First-principles data

Within RPBE//r2SCAN+rVV10, the removal of one surface atom as MoF4(g) on F adsorbed on clean Mo(110), coverage 4.8 nm⁻² (simulation cell with a 0.84 nm² cross-section parallel to the surface) (remark: not checked against measurements; an upper bound) is found to have an energy required for removal at the least strongly held site found, any ligands being taken from the surface of 5.33 eV.

A palladium-for-aluminum substitution in alpha-Al2O3 (R-3c, rhombohedral) was studied in DFT-r2SCAN, where its palladium Bader net charge at a total defect charge of +1 equals 1.50 e, its palladium Bader net charge at a total defect charge of 0 equals 1.26 e, its palladium Bader net charge at a total defect charge of -1 equals 1.00 e, its palladium Bader net charge at a total defect charge of -2 equals 0.53 e and its palladium Bader net charge at a total defect charge of -3 equals -0.06 e.

Within r2SCAN+rVV10, SiH3(NEt2) adsorbed on bare cubic TaN(100), distorted (molecular adsorbate, areal density 0.65 nm⁻²) (remark: this method missed its lab check; the thin slab distorts; the surface is metastable, as it has a lower form; at best metastable, as a reacted form is lower in r2SCAN+rVV10) is found to have an E_slab+ads − E_slab − E_ads,free of -2.34 eV.

gaseous SiCpF (name: (cyclopentadienyl)fluorosilicon) was studied in r2SCAN-D4//ωB97X-D3(BJ) (remark: not checked against measurements; the ion is at best metastable), where its adiabatic electron affinity (rearranged anion) equals 0.27 eV and its anion VDE (rearranged anion structure) equals 1.05 eV.

A Ga atom (bonded to 5 O; 3.29 Å from the defect) at interstitial H (charge -1; as a hydroxyl; nearest metals Ga at 2.4 Å, Ga at 2.5 Å, Ga at 2.9 Å, In at 3.1 Å and Ga at 3.3 Å) in amorphous 1:4:1 indium-gallium-zinc oxide was studied in LAK on r2SCAN geometries (remark: such values missed their lab check; a learned potential made the glass; metals trap two of the electrons, and in HSE06 such forms are almost never as stable as charge +1), where its ⁷¹Ga NMR quadrupolar coupling parameter C_Q equals 15.9 MHz.

Within B2GP-PLYP-D3(BJ)//ωB97X-D3(BJ), gaseous Ga(vinyl)3 (name: trivinylgallium) (remark: not checked against measurements) is found to have a VIE of 9.67 eV, an adiabatic ionization energy (AIE) of 8.71 eV, an EA (adiabatic) of 0.20 eV and a negative-ion vertical detachment energy of 0.69 eV.

Within ωB97X-D3(BJ), gaseous IrMe (name: methyliridium) is found to have a zero-point energy correction of 0.954 eV, a lowest harmonic vibrational frequency of 593 cm^-1 and a highest ν_harm of 3125 cm^-1.

Within RPBE on rescaled rev-vdW-DF2 geometries, Sb in place of one Al atom 5.8 Å below the Al-terminated RuAl(100) surface (remark: the same calculation in rev-vdW-DF2 missed its lab check on pure metals) is found to have a ΔE_sub (Sb from SbH3(g) − 3/2 H2(g), Al to Al(s)) of 0.08 eV.

Within r2SCAN + Boltzmann transport, orthorhombic RuSb (ruthenium antimonide) (Pnma, orthorhombic) (remark: this method missed its lab check; the mean free path is too short for Boltzmann transport to be reliable) is found to have an a-axis phonon-limited resistivity at 673 K of 212 μΩ-cm, a b-axis phonon-limited resistivity at 673 K of 76.2 μΩ-cm, a ρ_ph along the c axis at 673 K of 151 μΩ-cm and a directionally averaged electron-phonon resistivity at 673 K of 123 μΩ-cm.

Cr on Mo's site beside a vacancy of S in free-standing monolayer 2H-MoS2 was studied in rev-vdW-DF2 (remark: its spin or shape changed in this method; not checked against measurements), where its formation energy when neutral (from bcc Cr, bcc Mo and α-S) equals 3.51 eV.

Sr-doped 180° (100) domain wall (Sr on the Hf site) in the polar orthorhombic Pca2_1 phase of HfO2 (same tetragonal distortion in both domains, no polar-layer offset, q = -2, defect at nonpolar parent coordinates (0, 0, 0), 51 Å² of DW per defect, DW motion without O leaving its cation tetrahedron) was studied in r2SCAN on r2SCAN+rVV10 geometries (remark: not checked against measurements; depends on the cell's width), where its intrinsic domain-wall motion barrier (no defect) for the same wall area equals 0.321 eV.

Within DFT-HSE06, Mg and Ge co-doped wurtzite GaN (12.5% and 12.5% of cation sites, respectively) (relaxed lattice parameters and positions (zero stress), one Ga36Mg6Ge6N48 SQS, no configurational averaging) (remark: not checked against measurements) is found to have a thickness coupling coefficient kt² of 2.1 %.

Within B2GP-PLYP-D3(BJ)//ωB97X-D3(BJ), the gas-phase dissociation SbCl2(OEt) → SbCl(OEt) + Cl (remark: not checked against measurements) is found to have a dissociation energy at 0 K of 3.53 eV.

An O atom (bonded to 2 In and 1 Zn; 1.54 Å from the defect) at interstitial H (charge +1; as a hydroxyl; nearest metals Zn at 2.4 Å, Zn at 2.4 Å, In at 2.7 Å, In at 2.8 Å and In at 2.8 Å) in amorphous 2:1:3 indium-gallium-zinc oxide was studied in HSE06 on r2SCAN geometries (remark: such values missed their lab check; a learned potential made the glass), where its ¹⁷O quadrupolar coupling constant C_Q equals 4.40 MHz.

Within DFT-PBEsol, the close-packed B-type step (triangular microfacet) on the (111) surface of cubic Pb (Fm-3m, cubic) (no reconstruction, monolayer-high, from the (332) vicinal surface with 16.1 Å wide terraces) (remark: rough, as it depends on the slab's thickness; such dipoles came out smaller than the few measured ones) is found to have a step dipole moment per repeat unit (positive when it reduces the work function) of 0.005 D.

Within RPBE//rev-vdW-DF2, the cyclo[CH(SiCl3)CHCHCHCH](a) → cyclo[CH(SiCl2)CHCHCHCH](a) + Cl(a) step on a CoSi2(111) slab with Si termination (remark: not checked against measurements) is found to have a reaction energy for separately adsorbed reactants and products of 0.01 eV.

The recoil ejection of N from the surface of rearranged form of bare β-Si3N4(0001) (kick 25° from the outward normal at a random open azimuth to the N atom, which has 2 N-Si bonds to the surface and is outermost, 1.50 nm² cell at 0 K) was studied in PBEsol on r2SCAN geometries (remark: not checked against measurements), where its energy to remove a neutral N atom to infinity without relaxation equals 8.00 eV.

Within LAK on r2SCAN geometries, bulk SiGe (F-43m) in which Al substitutes for 6.25% of the Si (N_Al = 1.5×10²¹ cm⁻³) (periodically doped ordered alloy, neutral impurities, r2SCAN cell parameters from before doping, excluding SOC) (remark: the same calculation in HSE06 missed its lab check) is found to have a hole conductivity effective mass of 0.370 m₀ and an intraband plasma frequency of 2.34 eV.

Within harmonic transition-state theory on optB88-vdW//rev-vdW-DF2, decomposition of adsorbed CH2CH to adsorbed CH2 and adsorbed CH on the Ni(111) surface (remark: the same calculation in rev-vdW-DF2 missed its lab check on barriers) is found to have a log10(k_f/s⁻¹) at 200 °C of 4.7, a log10(k_f/s⁻¹) at 300 °C of 6.1, a log10(k_f/s⁻¹) at 400 °C of 7.2 and a log10 of the reverse rate constant in s⁻¹ at 300 °C, per site at unit coverages of 5.9.

Within PBEsol + transition-state theory with r2SCAN vibrations, the Al adatom on the CuAl(110) surface terminated by Al atoms (bulk space group C2/m) (ideal surface cut, minimum-energy termination, setting with β = 125°) (remark: the same calculation in r2SCAN missed its lab check on pure metals' adatoms; this ideal face wouldn't be stable in equilibrium; the path runs obliquely to this direction) is found to have a log10 of the defect diffusion coefficient in cm²/s at 300 °C perpendicular to [1-10] of -6.0.

The reaction O-[C3H9Si]* + HfCl4 → O-HfCl3* + [C3H9Si]Cl at a full inhibitor layer of (dimethylamino)trimethylsilane (bound by SiMe3(NMe2) + H* → SiC3H9* + C2H7N; 2.8 per nm²) on native copper oxide modeled as Cu2O(100) with 5.6 bridging OH nm⁻² (1.43 nm² supercell, gas pressure 10 Pa) was studied in transition-state theory on optB88-vdW//r2SCAN+rVV10 (remark: not checked against measurements; with estimated vibrations), where its decadic logarithm of the rate coefficient in s⁻¹ for reaction out of the adsorbed state at 250 °C equals -10.9.

The reaction O-H* + HfCp(NMe2)3 → O-Hf(C5H5)(NMe2)2* + HNMe2 (HfCp(NMe2)3 = (cyclopentadienyl)tris(dimethylamido)hafnium) at a full inhibitor layer of butanoic acid (bound by nPrCOOH + OH* → C4H7O2* + H2O; 5.0 per nm²), less one molecule per cell, on amorphous HfO2 with 6.7 OH per nm² (1.19 nm² cell) was studied in HSE06-D3(BJ)//r2SCAN+rVV10 (remark: not checked against measurements; a surface atom is drawn up, over an unknown barrier; one patch of a glass that a learned potential made), where its reaction energy with the products still adsorbed, referenced to the separated reactants equals 0.02 eV and its overall reaction energy, separated reactants to separated products equals -0.09 eV.

the gas-phase dissociative ionization e⁻ + CH3CF=CH2 → CH2CFCH2⁺ + H + 2 e⁻ (parent molecule: 2-fluoropropene) was studied in r2SCAN-D4//ωB97X-D3(BJ), where its thermodynamic threshold energy at 0 K equals 12.22 eV.

Within LAK on r2SCAN geometries, a Ga atom (neighbours O at 1.82, 1.83 and 1.88 Å; nearest metal Ga at 2.98 Å; 2.65 Å from the defect) with the most spin in its sphere at an O vacancy holding one H (charge 0; as H on metal; the missing O was bonded to 3 In and 1 Ga; nearest metals In at 2.1 Å, In at 2.4 Å, Ga at 2.6 Å, In at 3.0 Å and In at 3.0 Å) in amorphous 4:1:1 indium-gallium-zinc oxide (remark: not checked against measurements; a learned potential made the glass; the isotropic part lacks core polarization; this form is never the stable one in HSE06) is found to have a ⁶⁹Ga isotropic hyperfine coupling constant of 1890 MHz, a principal hyperfine parameter A_ii(⁶⁹Ga), smallest by absolute value of 1809 MHz, an intermediate-magnitude ⁶⁹Ga A-tensor principal component of 1811 MHz and a ⁶⁹Ga HFC tensor principal value of greatest magnitude of 2050 MHz.

free-standing TiO2 in the rutile structure (P42/mnm, (110) slab, thickness = 4 cation layers) (2×1 in-plane cell, uptake of 2 HCl per face per 38 Å²) was studied in r2SCAN on r2SCAN+rVV10 geometries (remark: not checked against measurements), where its surface energy σ (mean of both faces, relative to the crystal and free HCl at 0 K) equals -0.13 J/m^2 and its average adsorption energy E_ads per HCl molecule, referenced to the clean slab (negative if favourable) equals -0.873 eV.

a vacuum-separated ZrO2 (011) slab containing 8 cation planes and constructed from the non-centrosymmetric orthorhombic structure (space group Pca2_1) (spontaneous polarization along c, positive termination gains 1 Cl⁻ and negative termination gains 1 H⁺, both per 38 Å²) was studied in LDA on r2SCAN+rVV10 geometries (remark: not checked against measurements; sensitive to the arrangement of H), where its vacuum level on the side the polarization points toward minus that on the opposite side equals 2.40 eV.

Within r2SCAN-D4//ωB97X-D3(BJ), gaseous ZnClI (name: chloroiodozinc) (remark: not checked against measurements; probably a little low, as the bonds to iodine come out too short) is found to have an EA_v of 0.41 eV and a negative-ion vertical detachment energy of 2.45 eV.

N on O's site in bixbyite In2O3 (Ia-3) (neutral, 1 unpaired electron, 1e20 defects/cm³) was studied in HSE06 (partly with r2SCAN force constants) + T-matrix and Boltzmann transport (remark: the same calculation in r2SCAN missed its lab check; leaves out scattering by the defect's spin or reorientation), where its mean phonon relaxation rate due to defect scattering at 0.5 THz equals 0.013 ns⁻¹, its mean phonon relaxation rate due to defect scattering at 1 THz equals 0.20 ns⁻¹, its mean phonon relaxation rate due to defect scattering at 1.5 THz equals 1.1 ns⁻¹, its mean phonon relaxation rate due to defect scattering at 2 THz equals 3.9 ns⁻¹, its mean phonon relaxation rate due to defect scattering at 3 THz equals 18 ns⁻¹ and its mean phonon relaxation rate due to defect scattering at 4 THz equals 18 ns⁻¹.

the aqueous cleavage of the Si-O bond of Si(OH)3-OSO2OH (a cluster model of SiO2 in sulfuric acid) by water (helped by H3PO4) (explicit solvation by 3 further H2O, 1 mol dm⁻³ etchant, by an associative mechanism) was studied in ωB97M-V/SMD//B3LYP-D4 (remark: this method missed its lab check), where its activation free energy at 25 °C (largest rise from the reactants or any earlier minimum) equals 39.1 kJ mol⁻¹ and its lg(k/s⁻¹) per bond from Eyring theory at 25 °C and c(etchant) = 1 mol/L equals 5.9.

Within RPBE//r2SCAN+rVV10, the reaction H(g) → H(surface) on bare 2×2-reconstructed Si(111) containing adatoms and rest atoms, following hydrogen adsorption to 1.3 × 10¹⁴ cm⁻² (simulation cell with a 1.53 nm² cross-section parallel to the surface) (remark: r2SCAN+rVV10 missed its lab check on metals) is found to have an average reaction energy from zero to this coverage of -3.02 eV.

Ca-substituted ZnO in the layered hexagonal phase, kept flat, with Ca at 25% cation-site occupancy (relaxed lattice parameters and positions (zero stress), one Zn36Ca12O48 SQS, no configurational averaging) was studied in HSE06 on r2SCAN+rVV10 geometries (remark: not checked against measurements), where its ΔE vs. wurtzite (B4) equals 90.8 meV per formula unit.

Within r2SCAN + Landauer transport, the Ru(0001)/O/Ru(0001) sandwich (hcp Ru, 28.1 O atoms per nm²) (lower layer first, close-packed rows parallel) (remark: this method missed its lab check on sharp joins of pure metals; an idealized interface; tunneling, so only an order of magnitude; a lower structure may exist) is found to have an areal resistance of 257 fΩ m², a mean reflection coefficient for electrons of 99.8 % and a Landauer–Büttiker conductance per unit area of 0.003881 ×10¹⁵ S/m².